MS-B86bl predicts that MgLa2InN (P4/mmm) has a formation energy of -0.74 eV/atom.
SG4 gives Sn3GeSi2 (Imm2) a formation energy of 0.12 eV/atom.
GAM predicts that Hg3PbSe4 (P-43m) has a formation energy of -0.12 eV/atom.
SevenNet-0 (machine-learned potential) gives LuAu5 (F-43m) a formation energy of -0.41 eV/atom.
PET-OMAD-S (machine-learned potential) gives MgHfZn4 (P6/mmm) a formation energy of -0.21 eV/atom.
rVV10 predicts that VZrPtS6 (P3m1) has a formation energy of -1.00 eV/atom.
LDA predicts that CuC2P3 (Cmcm) has a formation energy of 0.84 eV/atom.
WC predicts that ordered TiPtGe0.75Si0.25 (Amm2) (remark: doubtful: it includes the strain energy of another functional's geometry) has a formation energy of -0.92 eV/atom.
LDA gives Cr3Bi2 (R-3m) a formation energy of 0.40 eV/atom.
r²SCAN predicts that Zr6PtSb2 (P-62m) has a formation energy of -0.83 eV/atom.
OFR2 predicts that AuGePSe (R3m) has a formation energy of -0.01 eV/atom.
vdW-DF3-opt1 gives PdAg2Br6 (P-31m) a formation energy of -0.52 eV/atom.
r²SCAN predicts that ordered Cd0.75Hg0.25Se0.25Te0.75 (Amm2) has a formation energy of -0.35 eV/atom.
TM gives RbCdLaF6 (P312) (remark: doubtful: it includes the strain energy of another functional's geometry) a formation energy of -3.15 eV/atom.
r²SCAN gives TaCu2 (I4/mmm) a formation energy of 0.11 eV/atom.
GGA-PBEsol predicts that Ca2Ag2SeTeF2 (P4mm) has a formation energy of -1.94 eV/atom.
r²SCAN predicts that Ti2Mo2Ru (I4/mmm) has a formation energy of -0.46 eV/atom.
GGA-PBEsol predicts that NbVP (P-62m) has a formation energy of -0.97 eV/atom.
LDA predicts that ordered Y3HgAl0.5In1.5 (I4mm) (remark: doubtful: it includes the strain energy of another functional's geometry) has a formation energy of -0.65 eV/atom.
MACE-MPA-0 (machine-learned potential) predicts that HInS2 (R3m) has a formation energy of -0.40 eV/atom.
GGA-PBEsol predicts that LiBaAlBi2 (I-4m2) has a formation energy of -0.57 eV/atom.
r2SCAN+rVV10 predicts that Nb6CN5 (R32) has a formation energy of -1.24 eV/atom.
r²SCAN gives Pt4TiGa3Ge4 (P-43m) a formation energy of -0.57 eV/atom.
HSE gives lanthanum oxytelluride (La2O2Te) (P-3m1) a formation energy of -3.08 eV/atom.